In6Se5S (P3m1) / r2SCAN+D3(BJ) / elastic modulus C13: 12.37 GPa / elastic modulus C33: 31.02 GPa / elastic modulus C44: 9.65 GPa / Hill-averaged Poisson ratio: 0.264
C3Cl3N3 (C2/c) / HSE06+D3(BJ) / formation energy: -0.03 eV/atom
monoclinic C2H6Zn (P21/c), 2 GPa / PBEsol+D3(BJ) / theoretical lowest direct bandgap: 4.253 eV
monoclinic AmCl2 (P21/c) / DFT (PBEsol) (remark: doubtful) / cell volume per atom: 26.4 Å³ per atom
trigonal In2TiZr3C2 (P3m1) / DFT (PBEsol) / elastic modulus C33: 237.1 GPa / elastic modulus C44: 81.82 GPa / Hill-averaged Poisson ratio: 0.216 / polycrystalline longitudinal sound velocity: 6.001 km s⁻¹ / polycrystalline transverse sound velocity: 3.613 km s⁻¹ / θD from elastic constants: 461.5 K
monoclinic Sn2AgNi3Sb (Cm), 8 GPa / r2SCAN meta-GGA / longest Ni bond length in the first coordination shell: 2.748 Å / ΔV/V0: -6.134 %
RhAu8 (I4/mmm) / DFT-LDA / density of states N(E) averaged over approximately EF ± 0.2 eV: 0.522 states/eV per atom
orthorhombic Mo3WS2Te6 (Imm2), biaxially strained by +1.5% in the (010) plane, cell otherwise fixed / MS2 / me*: 0.58 mₑ
monoclinic Sc4La2As2S (Cm), (001) biaxial strain, ε = -0.8% / HSE06 hybrid DFT / cell volume per atom: 23.9 Å³ per atom
SrCuSCl (P4/nmm) / OFR2 / cell volume per atom: 20.4 Å³ per atom
triclinic Sb2S7 (P-1) / HSE06+D3(BJ) / theoretical band gap: 1.94 eV
trigonal Ga6Au3Pd (P3m1), 16 GPa / DFT-LDA / density of states N(E) averaged over approximately EF ± 0.2 eV: 0.270 states/eV per atom